crystal; space group; functional; remark; result
Rb₃Ag₃Sb₂; R-3m; HLE16; -; hole mass (harmonic mean over directions) 1.079 m_e
KGaO2; P63/mmc; LDA (VWN); doubtful; hole mass (harmonic mean over directions) 1.525 m_e
SnPbSi₂O₈; C2/m; r2SCAN meta-GGA; -; "hole mass (harmonic mean over directions) 1.462 m_e; shear modulus (Hill average) 117.1 GPa; Young's modulus (Hill average) 301.8 GPa; Poisson's ratio (Hill average) 0.288; longitudinal speed of sound in a polycrystal 7.583 km/s"
ScSb₃Se₄Te₂; Pm; r2SCAN+rVV10; -; hole mass (harmonic mean over directions) 0.260 m_e